First-principles data

[r²SCAN] Hf5Si3 [#193], point defect O_i: binding energy of a single interstitial O atom = 5.54 eV, relaxation volume Ω_rel of an interstitial oxygen atom = -3.2 Å^3, net spin moment change of the simulation cell after inserting one oxygen atom = 0.00 μB
[r²SCAN] Nb6SbTe [#200], point defect O_i (remark: in a cell of 16 atoms): binding energy of a single interstitial O atom = 2.21 eV, relaxation volume Ω_rel of an interstitial oxygen atom = 11.6 Å^3
[r²SCAN] NbSb2 [#12], point defect O_i (remark: in a cell of 18 atoms): binding energy of a single interstitial O atom = 1.56 eV, relaxation volume Ω_rel of an interstitial oxygen atom = 9.6 Å^3
[r²SCAN] Cs2CaSiO4 [#29], point defect O_i: binding energy of a single interstitial O atom = -0.44 eV, relaxation volume Ω_rel of an interstitial oxygen atom = 10.4 Å^3, net spin moment change of the simulation cell after inserting one oxygen atom = 0.00 μB
[r²SCAN] K2NiF4-type Ba2SnO4, point defect O_i: binding energy of a single interstitial O atom = -0.68 eV, relaxation volume Ω_rel of an interstitial oxygen atom = 10.9 Å^3, net spin moment change of the simulation cell after inserting one oxygen atom = 0.00 μB
[r²SCAN] wollastonite (CaSiO3) [#2], point defect O_i: binding energy of a single interstitial O atom = -1.17 eV, relaxation volume Ω_rel of an interstitial oxygen atom = 1.9 Å^3, net spin moment change of the simulation cell after inserting one oxygen atom = 0.00 μB
[r²SCAN] Ca5Si2O8(CO3) [#14], point defect O_i: binding energy of a single interstitial O atom = -1.22 eV, relaxation volume Ω_rel of an interstitial oxygen atom = 10.0 Å^3, net spin moment change of the simulation cell after inserting one oxygen atom = 0.00 μB
[r²SCAN] Ti10BSb6 [#162], point defect O_i: binding energy of a single interstitial O atom = 4.12 eV, relaxation volume Ω_rel of an interstitial oxygen atom = 0.7 Å^3, net spin moment change of the simulation cell after inserting one oxygen atom = 0.00 μB
[r²SCAN] half-Heusler FeTiTe, point defect O_i: binding energy of a single interstitial O atom = 0.62 eV, relaxation volume Ω_rel of an interstitial oxygen atom = 9.8 Å^3, net spin moment change of the simulation cell after inserting one oxygen atom = 0.00 μB
[LDA] Zr5Sn4 [#193], point defect O_i: binding energy of a single interstitial O atom = 3.19 eV, relaxation volume Ω_rel of an interstitial oxygen atom = 11.9 Å^3, net spin moment change of the simulation cell after inserting one oxygen atom = 0.00 μB
[r²SCAN] Ca20Si8O33(CO3)3 [#1], point defect O_i: binding energy of a single interstitial O atom = 0.62 eV, relaxation volume Ω_rel of an interstitial oxygen atom = -6.2 Å^3
[r²SCAN] Ba3ZnO4 [#26], point defect O_i: binding energy of a single interstitial O atom = 0.63 eV, relaxation volume Ω_rel of an interstitial oxygen atom = 7.9 Å^3, net spin moment change of the simulation cell after inserting one oxygen atom = 0.00 μB